Calculated properties

With Stillinger-Weber (force field), we obtain for ordered Zn₀.₂₅Cd₀.₇₅Te₀.₅Se₀.₅ [Fmm2] an atomic volume of 29.3 Å^3/atom. Calculations on the RhCo(001) surface [C2/m] (3.9 Å thick layer) with r2SCAN (remark: doubtful: it includes the strain energy of another functional's geometry) yield a surface energy of 2.24 J/m2. With HSE06@PBE, we obtain for a nanosheet of ZrSSe [P3m1] (number of layers: 2) a theoretical direct gap Eg,dir of 2.328 eV. With SevenNet-0 (machine-learned potential), we obtain for Fe₃PtNi₂ [Cmmm] a GH of 53.13 GPa, a VRH Young's modulus of 143.4 GPa, a ν (Hill average) of 0.349, a longitudinal sound speed in the polycrystalline material of 4.551 km/s, a polycrystalline transverse sound velocity of 2.189 km/s and an elastic-constant Debye temperature TD of 320.2 K.